DFT results

Formula, Symmetry, Theory, Magnetic moment enhancement for a volume increase of 1% [%]
Fe2ReYB2, "R-3m, rhombohedral", r²SCAN, 0.92